First-principles data

compound; case; theory; remark; ΔV_vac relative to the unmodified surface, referenced to the bulk-like potential in the slab interior [eV]
Ge(100)-(2×1), with one Cl on each dimer atom, after replacing 3.1 Cl per nm² by F; 1.28 nm² cell; RPBE//r2SCAN+rVV10; r2SCAN+rVV10 missed its lab check on level shifts; 0.30
initially bare 4H-SiC(11-20), after adsorbing 18.6 Cl per nm²; 1.07 nm² cell; HSE06//r2SCAN+rVV10; "a rebuilt layer, which a real surface needn't reach; r2SCAN+rVV10 missed its lab check on level shifts"; -0.01
(0001)-oriented GaN with NH2 (θ = 0.75) and NH3 (θ = 0.25) on separate top Ga atoms, after Cl-for-NH2 substitution at an areal density of 8.6 × 10¹⁴ cm⁻²; periodic surface cell, 1.05 nm² in area; RPBE//r2SCAN+rVV10; the polar slab has an unscreened field; 1.85